- Mo₆W(112̄0) surface (space group R3̄), film thickness 17.6 Å: DFT (PBEsol) surface energy γ 3.3 J m⁻²